Simulation summary

crystal; symmetry; theory; surface energy γ (RPA) [J m⁻²]
B2 IrAl; Pm-3m; RPA on RPBE's orbitals, for r2SCAN+rVV10's lowest face; 2.18
Al4Nb2Zr; I4/mmm, tetragonal; RPA on RPBE's orbitals, for r2SCAN's lowest face; 2.07
NiIrSi; F-43m; RPA on RPBE's orbitals, for r2SCAN's lowest face; 2.27
rock-salt PaAs; -; RPA on RPBE's orbitals, for r2SCAN's lowest face; 1.37
CrB-type YGe; Cmcm; RPA on RPBE's orbitals, for r2SCAN's lowest face; 1.19
AlNi2; P-3m1, trigonal; RPA on RPBE's orbitals, for r2SCAN's lowest face; 2.15
SnSc3B; Pm-3m, cubic; RPA on RPBE's orbitals, for r2SCAN+rVV10's lowest face; 1.57
CsCl-type InLa; Pm-3m, cubic; RPA on RPBE's orbitals, for r2SCAN's lowest face; 1.03
GaZn2Ta; P4/mmm, tetragonal; RPA on RPBE's orbitals, for r2SCAN's lowest face; 1.81
Lu2RhAl4Si2; I4/mmm; RPA on RPBE's orbitals, for r2SCAN's lowest face; 1.32
RhHf; Pm-3m, cubic; RPA on RPBE's orbitals, for r2SCAN+rVV10's lowest face; 1.78
LuBeGe; P-6m2; RPA on RPBE's orbitals, for r2SCAN+rVV10's lowest face; 1.59
PaP; Fm-3m; RPA on RPBE's orbitals, for r2SCAN's lowest face; 1.61
ZrNbGa; I4/mmm; RPA on RPBE's orbitals, for r2SCAN+rVV10's lowest face; 1.88
TaNb3In2C2; P3m1; RPA on RPBE's orbitals, for r2SCAN+rVV10's lowest face; 2.13
TaScC2; R-3m, rhombohedral; RPA on RPBE's orbitals, for r2SCAN+rVV10's lowest face; 1.87